Formula  Space group  Functional  Total magnetic moment per atom [μB per atom]
Ag3AuGa2In2Te8  P-4, #81  r2SCAN+rVV10  0.00